Computed values

[PBEsol on HSE06 geometries] ZrSiO4 in I41/amd, Y on Zr's site next to a vacancy of O, charge 0, spin 1/2, about Cs symmetry, nucleus: Y with 7 O at 2.17 to 2.37 Å, part of the defect, 3.7 Å from the atom with the most spin (remark: this charge is never the stable one; the isotropic part lacks core polarization): ⁸⁹Y isotropic hyperfine coupling constant = -11.0 MHz, axial component b of the ⁸⁹Y hyperfine tensor (where A∥ = a + 2b) = -2.21 MHz
[DD-PBE0 on HSE06 geometries] cubic Y2O3 in Ia-3, interstitial H next to interstitial H, charge -1, spin 1/2, about C3 symmetry, nucleus: Y with 6 O at 2.26 to 2.32 Å and 1 H at 2.46 Å, 2.46 Å from the atom with the most spin, mean of 3 alike (remark: this charge is never the stable one; the isotropic part lacks core polarization): ⁸⁹Y isotropic hyperfine coupling constant = 7.92 MHz, axial component b of the ⁸⁹Y hyperfine tensor (where A∥ = a + 2b) = -0.21 MHz
[r²SCAN on HSE06 geometries] hafnium(IV) oxide (HfO2) in Pca21, pair made of an Y-for-Hf substitution and a Si-for-Hf substitution, charge 0, spin 1/2, about C1 symmetry, nucleus: Y with 8 O at 2.21 to 2.81 Å, part of the defect, 4.44 Å from the atom with the most spin (remark: a lower, rearranged state exists; the electron may be partly the host's own; the isotropic part lacks core polarization): ⁸⁹Y isotropic hyperfine coupling constant = 0.18 MHz, axial component b of the ⁸⁹Y hyperfine tensor (where A∥ = a + 2b) = 0.03 MHz
[HSE06] quartz-type germanium(IV) oxide, pair made of H at an interstitial site and an Y-for-Ge substitution, charge +1, spin 1/2, about C1 symmetry, nucleus: Y with 7 O at 2.01 to 3.03 Å, part of the defect, 3.03 Å from the atom with the most spin (remark: a lower, rearranged state exists; the isotropic part lacks core polarization): ⁸⁹Y isotropic hyperfine coupling constant = 0.58 MHz, axial component b of the ⁸⁹Y hyperfine tensor (where A∥ = a + 2b) = -0.07 MHz